Computed values

Formula & Symmetry & Functional & Formation energy from the elements [eV atom⁻¹] \\
\hline
Co4Ge5 & P-4c2 & r²SCAN & 0.0 \\
CeMgCl6 & C2/m & r2SCAN+rVV10 & -2.2 \\
SrNiGa6 & P4/mmm & r²SCAN & -0.4 \\
C10H8Au2Br6N2 & C2/c & r2SCAN+rVV10 & -0.1 \\